{"compound": "LaTaO4", "space_group": "Cmc21", "system": "+2% uniaxial strain along [010], other dimensions held", "method": "CAM-B3LYP", "computed smallest direct gap [eV]": 8.287}